Computed values

the reaction SiFI3* → SiFI2* + I* on Si-terminated ZrSi2(021) (axes c < a < b)
functional: rev-vdW-DF2
remark: the saddle is mainly another motion than the bond's breaking
Si-I distance in the transition state (breaking bond): 2.69 Å
magnitude of the transition state's imaginary frequency (rigid slab): 12 cm-1
net Bader charge on the adsorbate in the transition state: -0.25 e
zero-point correction to the forward barrier: -0.01 eV

CoSi₂(110) surface reaction SiI₂N(C(CH₃)(NCH(CH₃)₂))(CH(CH₃)₂) → SiIN(C(CH₃)(NCH(CH₃)₂))(CH(CH₃)₂) + I (Co/Si termination, all species adsorbed)
functional: rev-vdW-DF2
remark: the saddle has no imaginary mode on a rigid slab
Si-I distance in the transition state (breaking bond): 3.50 Å
net Bader charge on the adsorbate in the transition state: -0.47 e
zero-point correction to the forward barrier: -0.04 eV

SiI₃N(CH₃)₂* dissociation to SiI₂N(CH₃)₂* + I* over Si-terminated HfSi(210) (lattice constants b < c < a)
functional: rev-vdW-DF2
remark: it probably has a faster way to split; further bonds break past the saddle
Si-I distance in the transition state (breaking bond): 3.51 Å
magnitude of the transition state's imaginary frequency (rigid slab): 16 cm-1
net Bader charge on the adsorbate in the transition state: -0.96 e
zero-point correction to the forward barrier: -0.01 eV